When a full inhibitor layer of (dimethylamino)trimethylsilane (bound by SiMe3(NMe2) → SiC4H12N* + CH3*) on bare amorphous Al2O3 (1.11 nm² cell, 0.9 molecules per nm²) is calculated with r2SCAN+rVV10 (remark: one more molecule would fit; one patch of a glass that a learned potential made), the mean Si–O bond distance between adsorbate and surface is 1.66 angstrom, the mean Si–Al bond distance between adsorbate and surface is 2.61 angstrom, the mean N–Al bond distance between adsorbate and surface is 2.02 angstrom, the mean net Bader charge of the largest adsorbed fragment per molecule is 0.87 e and the change in surface dipole moment per simulation cell from the uninhibited surface (positive when its positive end faces outward) is 1.25 e Å.
When an inhibitor layer of bis(dimethylamino)dimethylsilane (bound by SiMe2(NMe2)2 + H* → SiC4H12N* + C2H7N) on β-Si3N4(0001) with 6.0 OH and 6.0 NH per nm² (1.50 nm² cell, 0.7 molecules per nm²) is calculated with r2SCAN+rVV10 (remark: the slab has a lower form), the mean Si–O bond distance between adsorbate and surface is 1.66 angstrom, the mean net Bader charge of the largest adsorbed fragment per molecule is 0.90 e and the change in surface dipole moment per simulation cell from the uninhibited surface (positive when its positive end faces outward) is 0.62 e Å.
We ran r2SCAN+rVV10 on an inhibitor layer of bis(dimethylamino)dimethylsilane (bound by SiMe2(NMe2)2 + H* → SiC4H12N* + C2H7N) on native-oxide model for ruthenium consisting of a disordered RuO<sub>2</sub> layer on Ru(0001) with 3.8 OH per square nanometre (1.57 nm² surface unit cell, packing density 0.6 molecules/nm²) (remark: one patch of a glass that a learned potential made) and found that its mean Si–O bond distance between adsorbate and surface is 1.65 angstrom, its mean N–Ru bond distance between adsorbate and surface is 2.14 angstrom, its mean net Bader charge of the largest adsorbed fragment per molecule is 1.15 e and its change in surface dipole moment per simulation cell from the uninhibited surface (positive when its positive end faces outward) is 0.73 e Å.
When a full inhibitor layer of trimethoxy(propyl)silane (bound by Si(nPr)(OMe)3 + H* → SiC5H13O2* + CH4O) on hydroxylated m-ZrO<sub>2</sub>(-111) with 4.5 bridging OH/nm² (1.33 nm² surface unit cell, packing density 2.3 molecules/nm²) is calculated with r2SCAN+rVV10 (remark: sensitive to the site), the mean Si–O bond distance between adsorbate and surface is 1.73 angstrom, the mean O–Zr bond distance between adsorbate and surface is 2.33 angstrom, the mean net Bader charge of the largest adsorbed fragment per molecule is 0.87 e and the change in surface dipole moment per simulation cell from the uninhibited surface (positive when its positive end faces outward) is 0.27 e Å.
When an inhibitor layer of bis(dimethylamino)dimethylsilane (bound by SiMe2(NMe2)2 + 2 H* → SiC4H13N* + C2H7N) on amorphous WO<sub>3</sub> surface bearing 4.1 OH groups per square nanometer, a model of the native oxide on W metal (1.46 nm² surface unit cell, packing density 0.7 molecules/nm²) is calculated with r2SCAN+rVV10 (remark: one patch of a glass that a learned potential made; the first product reacted further), the mean Si–O bond distance between adsorbate and surface is 1.61 angstrom, the mean net Bader charge of the largest adsorbed fragment per molecule is 1.77 e and the change in surface dipole moment per simulation cell from the uninhibited surface (positive when its positive end faces outward) is 1.03 e Å.
We ran r2SCAN+rVV10 on an inhibitor layer of (dimethylamino)trimethylsilane (bound by SiMe3(NMe2) + H* → SiC3H9* + C2H7N) on amorphous Ta<sub>2</sub>O<sub>5</sub> with 4.7 OH per 100 Å² of surface (1.27 nm² surface unit cell, packing density 0.8 molecules/nm²) (remark: one patch of a glass that a learned potential made; the slab has a lower form) and found that its mean Si–O bond distance between adsorbate and surface is 1.68 angstrom, its mean net Bader charge of the largest adsorbed fragment per molecule is 0.87 e and its change in surface dipole moment per simulation cell from the uninhibited surface (positive when its positive end faces outward) is 0.07 e Å.
We ran r2SCAN+rVV10 on a full inhibitor layer of (diethylamino)trimethylsilane (bound by SiMe3(NEt2) + H* → SiC3H9* + C4H11N) on amorphous SiO<sub>2</sub> with 4.1 OH per 100 Å² of surface (1.45 nm² surface unit cell, packing density 2.8 molecules/nm²) (remark: one patch of a glass that a learned potential made; the slab has a lower form) and found that its mean Si–O bond distance between adsorbate and surface is 1.67 angstrom, its mean net Bader charge of the largest adsorbed fragment per molecule is 0.87 e and its change in surface dipole moment per simulation cell from the uninhibited surface (positive when its positive end faces outward) is 0.54 e Å.
We ran r2SCAN+rVV10 on an inhibitor layer of bis(dimethylamino)dimethylsilane (bound by SiMe2(NMe2)2 + H* → SiC4H12N* + C2H7N) on amorphous HfO2 with 6.7 OH per nm² (1.19 nm² cell, 0.8 molecules per nm²) (remark: one patch of a glass that a learned potential made; sensitive to the site) and found that its mean Si–O bond distance between adsorbate and surface is 1.62 angstrom, its mean net Bader charge of the largest adsorbed fragment per molecule is 0.89 e and its change in surface dipole moment per simulation cell from the uninhibited surface (positive when its positive end faces outward) is 0.16 e Å.